Calculated properties

We ran r2SCAN+U on a (10-1)-oriented Ba3HgMn4S8O32 surface [P1] and found that its surface energy is 0.46 J/m2. When a (110)-oriented CdMgAgTlSe4 surface [P-42c] is calculated with r2SCAN (remark: may be polar), the surface energy is 0.41 J/m2. When the (0001) surface of Mg2CdAs2 [P-3m1] is calculated with r2SCAN, the surface energy is 0.39 J/m2. When a (311)-oriented Ru4Tc4WTi4Sc3 surface [Fm-3m] is calculated with r2SCAN, the surface energy is 2.60 J/m2.